Simulation summary

formula; space group; method; remark; result
rhombohedral TiGe3C4; #160; PBEsol; -; "C13 77.34 GPa; C33 376.3 GPa; C44 61.07 GPa; VRH Poisson's ratio 0.268; speed of sound (longitudinal, polycrystalline) 7.593 km/s; isotropic aggregate VS 4.273 km/s"
hexagonal TiMoS2Te2; #187; rVV10; -; "C13 22.22 GPa; C33 52.30 GPa; C44 9.23 GPa; maximum spin magnetic moment on a single atom 0.182 Bohr magnetons; VRH Poisson's ratio 0.309"
tetragonal calcium yttrium sulfide CaYS2; #123; PBEsol; -; "C13 21.12 GPa; C33 208.4 GPa; C44 37.62 GPa; VRH Poisson's ratio 0.236; speed of sound (longitudinal, polycrystalline) 6.351 km/s; isotropic aggregate VS 3.734 km/s"
rhombohedral Sc2SbSe; #166; LDA; -; "C13 65.91 GPa; C33 133.3 GPa; C44 73.39 GPa; VRH Poisson's ratio 0.253; speed of sound (longitudinal, polycrystalline) 5.198 km/s; isotropic aggregate VS 2.988 km/s"
tetragonal La2ScZn intermetallic; #99; HSE06; doubtful: it relaxed to a cell whose proportions differ from the given one's by over 8%; "C13 25.68 GPa; C33 52.68 GPa; C44 27.78 GPa; VRH Poisson's ratio 0.216; speed of sound (longitudinal, polycrystalline) 3.572 km/s; isotropic aggregate VS 2.149 km/s"
hexagonal IrPd intermetallic; #187; r2SCAN; -; "C13 198.3 GPa; C33 392.9 GPa; C44 48.75 GPa; VRH Poisson's ratio 0.371; speed of sound (longitudinal, polycrystalline) 4.734 km/s; isotropic aggregate VS 2.142 km/s"
rhombohedral CaSb2SnO6; #146; r2SCAN; doubtful; "C13 35.22 GPa; C33 80.14 GPa; C44 20.94 GPa; VRH Poisson's ratio 0.319; speed of sound (longitudinal, polycrystalline) 4.576 km/s; isotropic aggregate VS 2.359 km/s"
Ca3SeO6; R-3; PBEsol; -; "C13 63.27 GPa; C33 212.4 GPa; C44 50.58 GPa; VRH Poisson's ratio 0.292; speed of sound (longitudinal, polycrystalline) 6.966 km/s; isotropic aggregate VS 3.773 km/s"
YAuSTe; R-3m; PBEsol; -; "C13 51.41 GPa; C33 101.9 GPa; C44 11.91 GPa; VRH Poisson's ratio 0.410; speed of sound (longitudinal, polycrystalline) 3.426 km/s; isotropic aggregate VS 1.336 km/s"
hexagonal LaTeCl; #186; rev-vdW-DF2; -; "C13 34.02 GPa; C33 63.92 GPa; C44 20.59 GPa; VRH Poisson's ratio 0.327"
Ti2VIr2CuGa2; P-4m2; PBEsol; -; "C13 178.6 GPa; C33 244.7 GPa; C44 121.5 GPa; maximum spin magnetic moment on a single atom 1.648 Bohr magnetons; VRH Poisson's ratio 0.331; speed of sound (longitudinal, polycrystalline) 5.250 km/s"
TaZnGaGe; I-4m2; PBEsol; -; "C13 71.22 GPa; C33 241.3 GPa; C44 68.63 GPa; free-carrier plasma energy averaged over all directions 4.151 eV; bare in-plane plasma frequency ωp,ab 4.554 eV; product of resistivity and electron mean free path, averaged over directions 16.28 10⁻¹⁶ Ω m²"